Q: What does PBEsol give for an Ag-for-Cd substitution in ordered Cd₀.₂Zn₀.₈Se₀.₂Te₀.₈ [Cm] (1 in every 5 substituted)?
A: The substitution energy is 1.2 eV.

Task: estimate the r2SCAN result for a S-for-Te substitution in chalcopyrite AgInTe₂ (1 in every 16 substituted).
Answer: substitution energy -0.3 eV

Task: estimate the SevenNet-0 (machine-learned potential) result for a S-for-O substitution (site 7 of 7) in La₂Zr₂GeO₉ [C2/m] (1 in every 18 substituted).
Answer: substitution energy 2.7 eV

Task: estimate the r2SCAN+SOC result for an Au-for-Zn substitution in Y₂Pd₄ZnSi₃ [P4̄m2] (1 in every 4 substituted) (remark: doubtful: it includes the strain energy of another functional's geometry).
Answer: substitution energy 0.7 eV

Task: estimate the r2SCAN+D3(BJ)-ATM result for a Br-for-O substitution (4-fold site) in A-type La₂O₃ (1 in every 27 substituted).
Answer: substitution energy 6.2 eV

Task: estimate the PBEsol result for a Ge-for-Al substitution in CaCu₂Al₂ [I4/mmm] (1 in every 10 substituted).
Answer: substitution energy -0.2 eV

Q: What does HSE06 give for a Pb-for-In substitution (next to 2 As and 2 P) in ordered In₀.₂₅Ga₀.₇₅P₀.₅As₀.₅ [Pmm2] (1 in every 4 substituted) (remark: doubtful: it includes the strain energy of another functional's geometry)?
A: The substitution energy is 1.9 eV.

Q: What does MACE-MPA-0 (machine-learned potential) give for a B-for-N substitution (site 1 of 2) in Ti₈CN₃ [P4̄m2] (1 in every 6 substituted)?
A: The substitution energy is 3.1 eV.